First-principles data

We ran DD-r²SCAN on Ir on the In site in indium phosphide (InP) (net spin 1 μB at charge +1 and 2 μB at charge 0) (remark: the spin is unsure; such barriers missed their lab check, and real ones can be far lower) and found that its Marcus barrier for electron capture in charge state +1 is 0.48 eV and its hole capture barrier from Marcus theory (initial charge state 0) is 0.48 eV.
When an In atom (neighbours O at 2.10, 2.11, 2.16, 2.24 and 2.25 Å; nearest metal Zn at 3.12 Å; 4.42 Å from the defect) at an O vacancy (charge +1; the missing O was bonded to 2 Ga and 2 Zn; nearest metals Ga at 1.8 Å, Ga at 1.9 Å, Zn at 2.5 Å, Zn at 2.7 Å and Zn at 3.3 Å) in amorphous indium gallium zinc oxide with an atomic ratio of In:Ga:Zn = 1:1:4 is calculated with DFT-r2SCAN (remark: not checked against measurements; a learned potential made the glass; it may ionize in a larger cell; this method's Ga and In couplings were 30 to 70% too small in two measured radicals; the isotropic part lacks core polarization; this form is never the stable one in HSE06), the Fermi contact term for ¹¹⁵In is 334 MHz, the weakest principal hyperfine coupling to the indium-115 nucleus is 328 MHz, the principal hyperfine parameter A_ii of ¹¹⁵In (second largest in magnitude) is 328 MHz and the ¹¹⁵In hyperfine coupling tensor principal component (largest in magnitude) is 346 MHz.
We ran r²SCAN+rVV10//rev-vdW-DF2 on HN(CH₃)₂ on the mixed nickel/silicon-terminated NiSi (111) surface (remark: the same calculation in rev-vdW-DF2 missed its lab check on binding energies) and found that its harmonic Gibbs free energy of adsorption at 10 Pa and 200 °C is -0.44 eV, its harmonic Gibbs free energy of adsorption at 10 Pa and 300 °C is -0.18 eV and its harmonic Gibbs free energy of adsorption at 10 Pa and 400 °C is 0.08 eV.
When the reaction [C4H9O3P]H* + Hf(NMe2)4 → [C4H9O3P]Hf(NMe2)3* + HNMe2 (Hf(NMe2)4 = tetrakis(dimethylamido)hafnium) at a full inhibitor layer of butylphosphonic acid (bound by BuPO3H2 + OH* → PC4H10O3* + H2O; 3.4 per nm²), less one molecule per cell, on amorphous SiO2 with 4.1 OH per nm² (1.45 nm² cell) is calculated with HSE06-D3(BJ)//r²SCAN+rVV10 (remark: not checked against measurements; a chelated product may be lower; one patch of a glass that a learned potential made; the slab has a lower form), the E(adsorbed products) − E(separated reactants) is -2.93 eV and the reaction energy from the separated reactants to the separated products is -2.14 eV.
We ran DFT-r2SCAN on a pair made of Mn on the Ga site and a vacant Ga site in gallium nitride (GaN) (net spin 1 μB at charge +2 and 2 μB at charge +1) (remark: the spin is unsure; may be a broken-symmetry spin state; this method missed its lab check) and found that its ε(1+/2+) − E_v is 0.00 eV and its E_c − ε(1+/2+) is 2.36 eV.
When an adsorbed Cu monomer on a pseudomorphic Ag double layer on W(110) is calculated with RPBE (remark: not checked against measurements; the added element's arrangement is assumed), the lowest hopping diffusion barrier is 0.185 eV and the exchange diffusion barrier with a surface atom is 0.455 eV.
When a surface Si atom (bonded to 3 Si, and to Si of the adsorbate; 0.3 Å below the adsorbate-free surface's top heavy atom) beside reacted Si2Cl6 (split into Cl5Si2 (on Si) and Cl (on Si)) on clean Si(100)-p(2×2) surface with asymmetric dimers (coverage 0.85 per nm²) is calculated with r²SCAN+rVV10 (remark: other products may be lower), the shortest Si–Si bond length is 2.36 Å, the longest Si-Si bond distance is 2.41 Å and the Si–Si(adsorbate) bond length is 2.33 Å.
When solid Co2(C8H12O)(CO)6 (C8H12O has SMILES C#CC1(O)CCCCC1) (molecular crystal, space group P-1, 4 formula units per primitive cell) is calculated with PBE0-D4//rev-vdW-DF2 (remark: the same calculation in rev-vdW-DF2 missed its lab check on differences between like compounds), the magnitude of the static lattice energy (vibrations neglected) is 104.7 kJ/mol, the approximate solid-to-gas enthalpy change at 298 K (static energy change − 2RT) is 99.8 kJ/mol and the D4 dispersion contribution to the static sublimation energy is 114.7 kJ/mol.
We ran r²SCAN+rVV10 on the reaction GaCl(g) → GaCl* (adsorption of a growth species) on clean (101̄0)-oriented InN surface (1.61 nm² cell) (remark: not checked against measurements) and found that its E_ads (negative for exothermic adsorption) is -2.38 eV.
We ran ωB97M-V//PBE0-D3(BJ) in PySCF on the gas-phase reaction Rh(hfac)(C2H4)2 → Rh(C2H4)2 + hfac (hfac: hexafluoroacetylacetonato) (remark: not checked against measurements; unsure, as CCSD(T) disagrees) and found that its bond dissociation enthalpy, ΔH_298 is 387.5 kJ/mol.
We ran rev-vdW-DF2 on a (310) slab of cobalt monosilicide (CoSi) [P2₁3] (outer planes as cut: Si/Co/Co/Si at depths of 0.0/0.1/0.2/0.3 Å) (remark: not checked against measurements) and found that its work function is 4.95 eV. When CoSi (P213) is measured, the work function is 4.87 eV (polycrystal).
We ran DFT-r2SCAN on a Zn atom (bonded to 4 O at 1.89 to 2.11 Å) (the 2nd highest in coupling of 3 such) in a-InGaZnO₄ obtained at a quenching rate of 270 K ps⁻¹ (defect-free, quenched sample 8) (remark: such values missed their lab check; a learned potential made the glass) and found that its zinc-67 quadrupolar coupling C_Q is 27.1 MHz and its quadrupolar asymmetry parameter η_Q is 0.53.
When Hf on the Si site in beta-silicon nitride (charge -1, spin 1/2, about Cs symmetry, nucleus: N with 3 Si at 1.72 to 1.76 Å, 3.19 Å from the atom with the most spin) is calculated with DFT-HSE06, the ¹⁴N principal hyperfine coupling constant (smallest in magnitude) is 32.2 MHz, the intermediate-magnitude principal value of the ¹⁴N hyperfine tensor is 32.4 MHz, the principal ¹⁴N hyperfine coupling constant of largest magnitude is 37.7 MHz and the core-polarization contribution to the ¹⁴N isotropic hyperfine coupling constant is -0.95 MHz.
We ran r²SCAN+rVV10 on MoO2Cl2 adsorbed on a full inhibitor layer of chlorotrimethylsilane (bound by SiMe3Cl → SiC3H9* + Cl*; 2.0 per nm²) on clean Mo(110) surface (1.54 nm² cell) (remark: the inhibitors move aside, over an unknown barrier) and found that its shortest oxygen–molybdenum distance, from the molecule to the surface is 2.06 Å, its min. d(Mo···Mo) between adsorbate and surface is 2.57 Å, its z-position of the precursor Mo relative to the top heavy atom of the undisturbed layer is -1.4 Å and its adsorbate net charge from Bader analysis is -2.05 e.
When the reaction SiCl3I* → SiCl3* + I* on Si-terminated C54-TiSi2(111) precovered with 8.8 Si per nm² (1.36 nm² cell) is calculated with rev-vdW-DF2 (remark: this method missed its lab check on clean surfaces' barriers; it binds differently on the clean surface), the transition-state destabilisation relative to the clean surface, both energies referenced to the gas (positive = less stable) is 0.16 eV.
We ran RPBE on rescaled rev-vdW-DF2 geometries on N in place of one Rh atom 2.2 Å below the Rh(111) surface (N relaxes off the site) (remark: the same calculation in rev-vdW-DF2 missed its lab check on pure metals) and found that its substitution energy of N for Rh (N referenced to gas-phase NH₃ minus 3/2 H₂, Rh to solid Rh) is 3.20 eV and its ΔE_seg (this site minus the equivalent site at 4.3 Å depth) is -0.68 eV.